Simulation summary

formula & space group & theory & result \\
\hline
La-Tb-Ag compound La₂TbAg & I4/mmm, #139 & DFT (PBEsol) & lattice constant a 5.194 Å; lattice constant c 17.08 Å; density 7.849 g/cm³; mean distance to the nearest neighbour 3.240 Å; shortest distance from Ag to another atom 3.112 Å \\
MnAl6 & Cmcm & DFT (LDA) & density of states within about 0.4 eV of the Fermi level 0.334 states/eV per atom \\